Calculated properties

When monoclinic ScZr3C3Br2 in P2/m is calculated with r²SCAN, the formation enthalpy is -1.3 eV per atom.
When monoclinic LiC6H4O3N·H2O in P21/c is calculated with r2SCAN+D4, the formation enthalpy is -0.6 eV per atom.
We ran r²SCAN on monoclinic NaLa2SbO6 in P21/c and found that its K0 is 105 GPa.
We ran r²SCAN on cubic Mg2Hg2OF6 in Fd-3m and found that its cell volume per atom is 12 Å3/atom.
When monoclinic CaTi2Nb4N10 in Cm is calculated with r²SCAN, the frequency shift per unit pressure of the highest Gamma-point phonon is 3.56 cm⁻¹ per GPa, the mode Grüneisen parameter γi for the highest zone-centre optical mode is 0.76, the pressure-induced shift rate of the highest-frequency Raman peak is 3.56 cm⁻¹ per GPa, the bulk modulus under hydrostatic pressure is 184 GPa and the highest Γ-point phonon frequency without LO–TO splitting is 858 cm-1.
We ran r²SCAN on the tetragonal dichromium boride(101) surface (spin-unpolarized) and found that its γ_surf is 3.7 J/m2.
We ran r2SCAN+U on tetragonal Mg30CoFeO32 in P4/mmm (remark: the magnetic order is undecided) and found that its magnetic moment is 0.0 μB per atom.
When tetragonal BaGa2Si2Se8 in P422 is calculated with r2SCAN+rVV10, the magnetic moment is 0.0 μB per atom.
We ran r²SCAN on cubic GaAlW3O12 in P213 and found that its modulus of elasticity in shear is 40 GPa and its modulus of elasticity in tension is 100 GPa.
We ran r2SCAN+rVV10 on the (010) facet of orthorhombic BaB2O4 (BBO) in Aea2 and found that its ionisation energy is 5.8 eV.
We ran r²SCAN on tetragonal SnCl2F2 (tin dichloride difluoride) in I41/a and found that its K0 is 6 GPa.
We ran HSEsol on orthorhombic ScGaO3 in Pnma and found that its cell volume per atom is 10 Å3/atom.